gaseous CdMe, name: methylcadmium by ωB97M-V//ωB97X-D3(BJ) -> Cd 5s share of the orbital emptied by vertical ionization 53 %, C 2p share of the orbital emptied by vertical ionization 29 %, C 2s share of the orbital emptied by vertical ionization 4 %, share of the orbital emptied by vertical ionization that lies outside the free atoms' occupied shells 13 %, root-mean-square radius of the orbital emptied by vertical ionization 2.0 Å